Simulation summary

Compound  Space group  Theory  Calculated least direct gap [eV]  Calculated band gap with spin-orbit coupling [eV]
InSnTe  R-3m  HSE06 hybrid DFT  0.35  0.21